Calculated properties

Compound	Symmetry	System	Functional	Integrated spin magnetization in the atom's Voronoi volume [electrons]
zinc-blende InP	F-43m	N on P's site next to a vacancy of In, charge -2, spin 1/2, about Cs symmetry, nucleus: In with 4 P at 2.53 to 2.60 Å, 6.37 Å from the atom with the most spin, mean of 2 alike	DD-PBE0 on HSE06 geometries	0.008
monoclinic ZrO2	-	Cl-Al pair (Cl_O–Al_Zr), charge -1, spin 1/2, on the O site with 3 Zr at a mean 2.09 Å, about C1 symmetry, nucleus: Al with 5 O at 1.82 to 2.03 Å and 1 Cl at 2.33 Å, part of the defect, 4.64 Å from the atom with the most spin	DD-PBE0 on HSE06 geometries	0.000